Simulation summary

BaH2TeO2F4 (Pmn21), (100) surface, ending in H over OF by DFT (r2SCAN) -> perpendicular relaxation of the outermost hydrogen atoms away from the slab's central plane 0.13 Å
Zr2N2S (P63/mmc), (10-10) surface, ending in half a plane of S over ZrN, from the bulk band edges by DFT (r2SCAN) -> VBM depth below vacuum 5.31 eV
Zn₃O(SO₄)₂ (zinc oxysulfate) (P2₁/m), interstitial Li, growth conditions most conducive to defect formation by r2SCAN with HSE06 band edges (remark: further charges may be stable) -> formation energy for EF in the middle of the band gap 0.65 eV
(100)-oriented SrBi₂O₄ surface (C2/m), outermost layer Bi, subsurface 2 O by r2SCAN+rVV10 -> calculated band gap energy at the crystal face 3.07 eV